At the HSE06 level, Ag5Pt3 in Cmmm, No. 65 shows a mean atomic volume of 17 A^3/atom.
At the LDA+U level, Ba2UMnS6 in Fm-3m (+1% uniaxial strain along [110]) shows a max. atomic spin moment m_s of 4.116 Bohr magnetons.
According to r2SCAN, TaMnPtRh in I-4m2 has a compression modulus of 214 GPa.
At the SOGGA level, FeIr6Cu in P4/mmm (-2.4% uniaxial strain along [110]) (remark: doubtful) shows a mean atomic volume of 13 A^3/atom.